DFT results

1. La4NiO8 (Cmmm), +3% shear strain between [010] and [001]: PET-OMAD-S (machine-learned potential) total energy per atom referenced to zero strain -0.878 meV atom⁻¹, shear component of the stress tensor 1.459 GPa
2. trigonal NaLiSc₂S₄ (P3m1), (0001)-plane biaxial strain: -3%: PET-OMAD-S (machine-learned potential) total energy per atom referenced to zero strain 15.40 meV atom⁻¹, ⟨σ_∥⟩ (tension positive) -4.568 GPa
3. MAX-phase Ti₂GaC, (112̄0)-plane biaxial strain: +1.5%: SevenNet-0 (machine-learned potential) total energy per atom referenced to zero strain 4.748 meV atom⁻¹, ⟨σ_∥⟩ (tension positive) 3.624 GPa
4. orthorhombic NiAgCuAl (Pmmm), (001)-plane biaxial strain: +2%: mBEEF (remark: doubtful) total energy per atom referenced to zero strain 6.470 meV atom⁻¹